{"formula": "Pd (110) [Fm-3m] on InS (100) [Pnnm]", "xc": "r2SCAN+rVV10", "shortest film–substrate distance [Å]": 2.24, "interface dipole potential step ΔV [eV]": -0.82}
{"formula": "Fd-3m LuIr2(110) on P63mc AlN(11-20)", "xc": "r2SCAN+rVV10", "shortest film–substrate distance [Å]": 2.15, "interface dipole potential step ΔV [eV]": 0.34}
{"formula": "Mg (10-11) [P6_3/mmc] on AgScSe2 (10-12) [P-3m1]", "xc": "r2SCAN+rVV10", "shortest film–substrate distance [Å]": 2.63, "interface dipole potential step ΔV [eV]": -0.42}
{"formula": "Pm-3m ScPt(110) on Pna21 ZnGeN2(010)", "xc": "r2SCAN+rVV10", "shortest film–substrate distance [Å]": 1.96, "interface dipole potential step ΔV [eV]": -1.40}
{"formula": "I4/mcm V5Si3(101) on P6322 BaAl2O4(0001)", "xc": "r2SCAN+rVV10", "shortest film–substrate distance [Å]": 1.97, "interface dipole potential step ΔV [eV]": 0.85}
{"formula": "Au (111) [Fm-3m] on BaTi2O5 (001) [C2]", "xc": "r2SCAN+rVV10", "shortest film–substrate distance [Å]": 2.86, "interface dipole potential step ΔV [eV]": 1.36}
{"formula": "LiGa (111) [Fd-3m] on RbLuO2 (10-14) [R-3m]", "xc": "r2SCAN+rVV10", "shortest film–substrate distance [Å]": 1.83, "interface dipole potential step ΔV [eV]": 1.97}
{"formula": "CoPt (001) [P4/mmm] on NaRhO2 (10-14) [R-3m]", "xc": "r2SCAN+rVV10", "shortest film–substrate distance [Å]": 1.90, "interface dipole potential step ΔV [eV]": 0.58}
{"formula": "SrH2 (100) [Pnma] on C (110) [Fd-3m]", "xc": "r2SCAN+rVV10", "shortest film–substrate distance [Å]": 1.10}
{"formula": "NbSi2 (0001) [P6_222] on CdSe (110) [F-43m]", "xc": "r2SCAN+rVV10", "shortest film–substrate distance [Å]": 2.62, "interface dipole potential step ΔV [eV]": -0.68}
{"formula": "CoSi (111) [P2_13] on Si2N2O (110) [Cmc2_1]", "xc": "r2SCAN+rVV10", "shortest film–substrate distance [Å]": 1.76}
{"formula": "Fm-3m Ag(111) on P212121 As2O5(101)", "xc": "r2SCAN+rVV10", "shortest film–substrate distance [Å]": 2.26, "interface dipole potential step ΔV [eV]": -1.24}